compound; space group; case; theory; remark; result
bare Cu(100); -; "C atom (in C2H5; bonded to 3 H and C) of the adsorbed product of the step ZnEt2 → ZnEt* + Et*, coverage 0.99 per nm²"; r2SCAN ΔSCF on r2SCAN+rVV10 geometries; "not checked against measurements; the product may have lower forms"; "C 1s core-level shift vs. C bonded to 3 H and C in gaseous DEZ (adsorbate-free surface work function added) -1.54 eV; initial-state part of the C 1s shift (relative to C bonded to 3 H and C in gaseous ZnEt2, after adding the adsorbate-free surface's work function) 0.91 eV; final-state (screening) part of the C 1s shift (relative to C bonded to 3 H and C in gaseous ZnEt2, after adding the adsorbate-free surface's work function) -2.45 eV"
3C-carborundum; #216; Fe_{Si}, 3C polytype, charge -1, spin 5/2, about Td symmetry, nucleus: C with 3 Si at 1.85 Å and 1 Fe at 2.00 Å, 2.0 Å from the atom with the most spin, mean of 4 alike; HSE; -; "isotropic HFCC for ¹³C 3.38 MHz; dipolar ¹³C hyperfine coupling constant T (A∥ = a_iso + 2T) 2.79 MHz; atomic spin population (Voronoi partitioning) 0.143 electrons; Ns↑ − Ns↓ in the atom's PAW sphere 0.004 electrons; p-projected spin magnetization within the atom's PAW sphere 0.061 electrons"
Si(110) with adsorbed H covering the rest of the surface; -; band of the bend of SiH bonded to three Si (8 modes per cell) beside the reacting site before the step GaCl3(g) → GaCl2* + Cl* (at two bonded surface atoms (bare Si and bare Si)), in-plane cell area of 1.3 nm²; GGA-PBEsol; "not checked against measurements; rough, from few k-points"; infrared band strength per cell, summed over the two in-plane axes 2200 km/mol
TaF4 adsorbed on Al-terminated Al3Ta(110) precovered with 2.9 I per nm²; -; in-plane cell area 1.4 nm²; rev-vdW-DF2; -; "nearest-neighbor distance from adsorbate Ta to surface Ta 2.60 Å; d(Ta_ads–Al_surf), shortest 2.97 Å; d(F_ads–Al_surf), shortest 1.97 Å; intra-adsorbate Ta–F bond length 2.02 Å"
amorphous InGaZnO_x (In/Ga/Zn molar ratio 1/3/6); -; "Zn atom (bonded to 4 O; 3.24 Å from the defect) at an O vacancy (charge 0; the missing O was bonded to 3 In and 1 Zn; nearest metals In at 2.0 Å, Zn at 2.4 Å, In at 2.5 Å, In at 2.5 Å and In at 3.0 Å)"; HSE06 on r2SCAN geometries; "such values missed their lab check; a learned potential made the glass; it may ionize in a larger cell"; ⁶⁷Zn quadrupolar coupling constant C_Q 20.8 MHz
germanium (space group Fd-3m) substitutionally doped with oxygen to 6.8×10²⁰ atoms/cm³ (1.56 atomic percent); -; periodic array of neutral dopants, at the undoped r2SCAN lattice, site symmetry mm2, no spin-orbit coupling, conduction band edge taken at L; r²SCAN; "not checked against measurements; another form is close in energy, and other methods may prefer it; its carriers are neither clearly free nor bound; the valence band edge is ill-defined"; "doping shift ΔEv of the lowest-energy component of the split VB edge -0.322 eV; VBM spectral weight (lowest split component) 13 %; energy shift upon doping of the second-lowest component of the split valence band maximum -0.162 eV; spectral weight of the second-lowest VBM-derived level 29 %; doping-induced energy shift of the 3rd-lowest sublevel of the split valence band edge -0.054 eV; spectral weight of the third-lowest VBM-derived level 25 %"
Cu(iPr-amd) + NH2 → Cu(CH3CH(CH3)NC(CH2)NCH(CH3)CH3) + NH3 (gas-phase abstraction); -; iPr-amd: N,N'-diisopropylacetamidinate; r2SCAN-D4//ωB97X-D3(BJ); "the same calculation in ωB97M-V missed its lab check on activation energies; the saddle lies below the separated products"; activation enthalpy ΔH‡ at 298 K for the doublet pathway from isolated reactants -54.6 kJ/mol
amorphous InGaZnO_x (In/Ga/Zn molar ratio 3/2/1); -; Zn atom (bonded to 4 O at 1.89 to 2.11 Å), defect-free, melt-quenched sample 8; r²SCAN; "such values missed their lab check; a learned potential made the glass"; "⁶⁷Zn quadrupolar coupling constant C_Q -27.2 MHz; EFG asymmetry parameter η 0.61"
rock-salt TiC; Fm-3m; Be on Ti's site; GGA-PBEsol; "it may have changed its form; not checked against measurements"; strain-induced change in formation energy, (001) biaxial strain of -2% -176 meV
a-InGaO (In:Ga = 1:5); -; "O atom (bonded to 3 Ga; 3.22 Å from the defect) at an O vacancy (charge +2; the missing O was bonded to 3 Ga; nearest metals Ga at 1.6 Å, Ga at 2.4 Å, Ga at 3.1 Å, In at 3.3 Å and Ga at 3.6 Å)"; LAK on r2SCAN geometries; "such values missed their lab check; a learned potential made the glass; includes a lasting rearrangement of the glass"; ¹⁷O quadrupole coupling C_Q (eQV_zz/h) 4.80 MHz
HfO2(-111) (monoclinic, hydroxylated, 2.3 terminal OH nm⁻² + 2.3 bridging OH nm⁻²); -; "C atom (bonded to O and Ru; one of 2 alike) of intact adsorbed RuCpEt(CO)2, at a coverage of 0.76/nm²"; HSE06 ΔSCF on r2SCAN+rVV10 geometries; not checked against measurements; core-level C 1s binding-energy shift (relative to C bonded to O and Ru in gaseous RuCpEt(CO)2) 0.00 eV
fluorosilicate glass (SiOF) with 7% F (modelled as Si36F8O68); -; reaction Si-F + H2S → Si-SH + HF of one molecule with one Si-F bond, at one 1.58 Å bond picked as typical, with the attacked Si bonded to F at 1.58, O at 1.61, O at 1.61 and O at 1.61 Å, and the leaving F to 1 Si, with the molecule beside it, before it reacts; r2SCAN+rVV10; the glass is a bond-switching model; "Bader charge on Si at the site of attack 3.26 e; atoms-in-molecules (AIM) net charge of the leaving fluorine -0.86 e; Bader effective charge of the S atom originating from the molecule 0.09 e; partial charge (Bader) on the transferred H -0.02 e"
Si vacancy with added 3 H near the interface of pseudomorphic Si0.5Ge0.5 on Si(001); -; 3.4 Å on the silicon side of interface no. 1; HSE; "one site in one model; the defect moves or rebonds away from this site; not checked against measurements"; energy required to remove 3 H as free atoms, with the charge staying at -1 8.83 eV
In vacancy in the interfacial region of pseudomorphic In0.5Ga0.5As on InP(001); -; 5.1 Å into the In0.5Ga0.5As from interface 1, at a site bonded to 4 As, Fermi level at the VBM of In0.5Ga0.5As, against tetragonal In; HISS; "one site in one model; the defect moves or rebonds away from this site; a hybrid's energy for a metal is a doubtful reference; not checked against measurements"; "E_form(q = +3) 2.86 eV; E_form(q = +2) 3.31 eV; E_form(q = 0) 4.39 eV"
monoclinic zirconium oxide; #14; nearest-neighbor V_{O}–La_{Zr} pair, charge 0, spin 1/2, on the O site with 3 Zr at a mean 2.09 Å, about C1 symmetry, nucleus: Zr with 6 O at 2.03 to 2.28 Å, with the most spin; HSE; "not checked against measurements; the sign means little, as η is near 1"; "⁹¹Zr quadrupole coupling constant CQ 45.9 MHz; EFG asymmetry parameter η 0.91"
reactant complex (RC) of the protolysis IrF6(g) + PH3(g) → Ir(PH2)F5(g) + HF(g); -; S = 3/2; ωB97X-D3(BJ); -; "H–F distance (bond formed in the reaction) 2.52 Å; Mayer bond order (MBO) of the H–F bond created during the reaction 0.00"
saddle point for O diffusing into stepped Rh(211); -; most weakly bound O adatom at a coverage of 9.9 atoms/nm² (7 per cell), the rest remaining adsorbed, between its most stable surface site and its most stable subsurface site within 2.15 Å of the surface; rev-vdW-DF2; "rough, as the saddle is mainly a motion of other atoms; the saddle leads to a state with another adatom moved"; "vibrational wavenumber of O in the frozen host (lower of two modes normal to the path) 434 cm⁻¹; vibrational wavenumber of O in the frozen host (upper of two modes normal to the path) 617 cm⁻¹"
MoF6 adsorbate on a clean AlN(10-10) substrate; -; not dissociated, surface concentration 1.08E14 cm-2; r2SCAN+rVV10; "the program warned about an electronic state; the gap nearly closes, so it's sensitive to the cell and method; at best metastable, as a reacted form is lower in r2SCAN+rVV10"; "length of the shortest adsorbate-to-surface F-Al bond 1.78 Å; largest-magnitude change in Mo-F bond length on adsorption (signed) 0.250 Å"
the third transition state in the aqueous cleavage of the Ge-O bond of Ge(OH)3-OH by water; -; "3 further explicit waters, in pure water, associative path; at this point: 2 H transfers"; B3LYP-D4/C-PCM; -; "internuclear distance of the scissile Ge–O bond to the leaving group 1.918 Å; abs(ν_imag) 624 cm⁻¹"
O2 adsorbed on Ir(111) precovered with 1.9 hfac per nm²; -; 1.61 nm² cell, hfac: hexafluoroacetylacetonate; rev-vdW-DF2; this method missed its lab check on clean surfaces; ΔE_ads (negative for stable adsorption) -1.38 eV
cubic diamond (carbon); -; F_{i}, N_defect = 1e20 cm^-3, charge state -1, free-carrier scattering omitted; HSE06 (partly with r2SCAN force constants) + T-matrix and Boltzmann transport; "the same calculation in r2SCAN missed its lab check on dopants that give free carriers; from a small supercell, whose images affect the defect strongly; rough, as an atom is too loosely held to be harmonic"; "average defect scattering rate of 4 THz phonons from the force-constant difference alone 0.92 ns⁻¹; average defect scattering rate of 6 THz phonons from the force-constant difference alone 27 ns⁻¹; average defect scattering rate of 8 THz phonons from the force-constant difference alone 150 ns⁻¹; average defect scattering rate of 12 THz phonons from the force-constant difference alone 60 ns⁻¹; average defect scattering rate of 16 THz phonons from the force-constant difference alone 89 ns⁻¹; average defect scattering rate of 24 THz phonons from the force-constant difference alone 110 ns⁻¹"
the aqueous cleavage of the Si-N bond of Si(NH2)3-NHSi(CH3)3 (a cluster model of SiCN) by water (helped by H3PO4); -; 3 further explicit waters, etchant at 1 mol/L, associative path; ωB97M-V/SMD//B3LYP-D4; "this method missed its lab check; probably overstates the barrier, as another protonated group would leave first; another of the molecules may react from a side branch more easily; rough, as its top isn't a saddle; ωB97M-V's Si-N barriers are far below those from measured etch rates"; "gas-phase electronic contribution to the activation free energy at 25 °C 44.8 kJ/mol; contribution of implicit solvation to the free energy of activation at 25 °C 26.5 kJ/mol; zero-point vibrational energy (ZPVE) contribution to the Gibbs energy of activation at 25 °C -23.2 kJ/mol; thermal enthalpy term ΔH‡_therm of the Gibbs energy of activation at 25 °C 4.3 kJ/mol; entropic barrier −TΔS‡ at 25 °C -11.9 kJ/mol"
(101) surface of α-cristobalite SiO2 with 4.9 Q³ silanols per nm²; -; reaction O-H* + SiH3Cl → O-SiH3* + HCl (first ligand exchange), in-plane supercell area of 1.63 nm²; r2SCAN+rVV10; charges from the smooth valence density; "net charge on the reacting O atom from Bader analysis of the transition state -1.55 e; net charge on the reacting H atom from Bader analysis of the transition state 0.72 e; net charge on the reacting Si atom from Bader analysis of the transition state 2.70 e; net charge on the reacting Cl atom from Bader analysis of the transition state -0.75 e"
SiH2I2 on C-type (bixbyite) Y2O3(111) after fluorination to 3.1 bridging F per square nanometre; -; not dissociated, surface concentration 0.52E14 cm-2; r2SCAN+rVV10; at best metastable, as a reacted form is lower in r2SCAN+rVV10; "length of the shortest adsorbate-to-surface I-Y bond 3.33 Å; length of the shortest adsorbate-to-surface H-Y bond 2.35 Å; length of the shortest adsorbate-to-surface Si-O bond 1.70 Å; largest-magnitude change in I-Si bond length on adsorption (signed) 0.144 Å; largest-magnitude change in Si-H bond length on adsorption (signed) 0.057 Å"